Calculated properties

Within GGA-PBEsol, hexagonal SrPdPt$_4$ (P-6m2, no. 187) is found to have a density of 14.78 g/cm³, a mean distance to the nearest neighbour of 2.749 Å, a lattice constant a of 5.383 Å, a lattice constant c of 4.362 Å, a mean distance from Pt to its 6 nearest neighbours of 2.681 Å and a mean distance from Pd to its 6 nearest neighbours of 2.677 Å.
Within r²SCAN, monoclinic Co$_6$Ni$_2$SiGe$_3$ (Pm, no. 6) is found to have a density of 8.873 g/cm³, a mean distance to the nearest neighbour of 2.341 Å, a lattice constant a of 4.959 Å, a lattice constant b of 3.789 Å, a lattice constant c of 7.141 Å and a β of the conventional cell of 90.76 °.
orthorhombic In$_4$S$_3$ (Pnnm, no. 58) was studied in DFT-LDA, where its density equals 5.525 g/cm³, its mean distance to the nearest neighbour equals 2.569 Å, its lattice constant a equals 11.89 Å, its lattice constant b equals 14.49 Å, its lattice constant c equals 3.875 Å and its mean distance from S to its 3 nearest neighbours equals 2.582 Å.
Within GGA-PBEsol, SiGe3O8 (P-4m2) is found to have a density of 2.608 g/cm³, a mean distance to the nearest neighbour of 1.673 Å, a lattice constant a of 5.516 Å, a lattice constant c of 7.826 Å, a mean distance from Si to its 4 nearest neighbours of 1.616 Å and a mean distance from Ge to its 4 nearest neighbours of 1.716 Å.
trigonal Sc$_3$Cu$_2$Ru (P-3m1, no. 164) was studied in GGA-PBE, where its density equals 5.890 g/cm³, its mean distance to the nearest neighbour equals 2.775 Å, its lattice constant a equals 4.577 Å, its lattice constant c equals 5.640 Å, its mean distance from Ru to its 8 nearest neighbours equals 2.801 Å and its mean distance from Cu to its 8 nearest neighbours equals 2.813 Å.
Within GGA-PBEsol, monoclinic TaWTi$_6$C$_8$ (P2/m, no. 10) is found to have a density of 7.712 g/cm³, a mean distance to the nearest neighbour of 2.152 Å, a lattice constant a of 5.291 Å, a lattice constant b of 3.052 Å, a lattice constant c of 10.13 Å and a β of the conventional cell of 100.0 °.
Within GGA-PBE, tetragonal NaLaHf$_2$O$_6$ (I-42m, no. 121) is found to have a density of 7.505 g/cm³, a mean distance to the nearest neighbour of 2.183 Å, a lattice constant a of 5.715 Å, a lattice constant c of 8.330 Å and a mean distance from Hf to its 6 nearest neighbours of 2.089 Å.
Tl2InSbS4 (I-42m) was studied in GGA-PBE, where its density equals 5.313 g/cm³, its mean distance to the nearest neighbour equals 2.689 Å, its lattice constant a equals 7.872 Å, its lattice constant c equals 7.803 Å, its mean distance from Tl to its 4 nearest neighbours equals 3.222 Å and its mean distance from In to its 4 nearest neighbours equals 3.176 Å.